First-principles data

* initially bare Ir(111), after adsorbing 11.8 O per nm², 0.76 nm² cell: r²SCAN+rVV10 (remark: a rebuilt layer, which a real surface needn't reach; from a provisional projection) mean O-Ir ICOHP (added O bonded to 3 Ir) -3.36 eV, mean O-Ir bond order ICOBI (added O bonded to 3 Ir) 0.43